Computed values

Sn<sub>3</sub>SiGe<sub>4</sub> [P3m1] | DFT (PBEsol) | density of states within about 0.4 eV of the Fermi energy: 0.098 states/eV per atom
In<sub>2</sub>Ga<sub>3</sub>AlAs<sub>3</sub>P<sub>3</sub> [Cm] | GFN1-xTB (tight binding) | shear sound speed (polycrystalline): 2.537 km/s | θ<sub>D</sub>^el: 294.5 K